tetragonal Sn2SiGeC4 [P-4m2], neutral tin on the silicon site, supercell size: 32 atoms by GGA-PBEsol -> average outward movement of the atoms coordinating the defect site 0.194 Å, greatest distance moved by any host atom 0.198 Å
Sm-type Li, neutral single vacancy (site 1 of 2), supercell size: 48 atoms by GGA-PBEsol -> average outward movement of the atoms coordinating the defect site -0.034 Å, greatest distance moved by any host atom 0.069 Å